ZrTa3AlSn (space group Aem2), 1 + 1 superlattice by DFT (PBEsol) => V/N 18.7 Å3/atom
Mo2Nb2C3 (space group No. 166), 2:2 superlattice by PET-OMAD-S (machine-learned potential) => V/N 11.7 Å3/atom
NbTaTi2C3 (space group No. 8), 1:1 superlattice by PET-OMAD-S (machine-learned potential) => elastic Debye temperature θ_D 587.0 K
WNi4 (space group Immm) by MACE-MPA-0 (machine-learned potential) => incompressibility 214 GPa
BaHOBr (space group P63mc) by DFT (r2SCAN) => formation energy -2.26 eV per atom
Au2Ag2Pd (space group No. 47), 1:1 superlattice by DFT (r2SCAN) => V/N 16.8 Å3/atom
AgO (argentic oxide) (space group No. 12) by r2SCAN+D3(BJ) => reflectance at 589 nm 37.21 %, index of refraction at 589 nm 1.993, extinction coefficient at 589 nm 1.933, index of refraction at 193 nm 1.407, extinction coefficient at 193 nm 0.782
TaNbS4 (space group P-6m2), 3 + 3 superlattice by DFT (LDA) (remark: doubtful: it includes the strain energy of another functional's geometry) => formation energy -1.20 eV per atom